{"compound": "alpha-boron", "space_group": "R3̄m", "system": "-3% (0001) biaxial strain", "method": "optB86b-vdW", "hole mass (harmonic mean over directions) [m_e]": 0.257, "energy relative to the unstrained cell [meV/atom]": 24.93, "mean in-plane stress, positive in tension [GPa]": -19.38, "expt.": "unstrained B (β-rhombohedral, R-3m): hole mass 1.8 m_e"}
{"compound": "tetragonal Al₃PAs₂", "space_group": "I4̄m2", "method": "PBEsol+D3", "energy of formation [eV per atom]": -0.48}